Calculated properties

When V_Ti in anatase TiO2 (I4_1/amd) (charge -1, spin 1/2, about Cs symmetry, nucleus: Ti with 6 O at 1.80 to 2.23 Å, 3.18 Å from the atom with the most spin) is calculated with HSE (remark: this charge is never the stable one; the state is in doubt), the d-projected spin magnetization within the atom's PAW sphere is -0.004 electrons.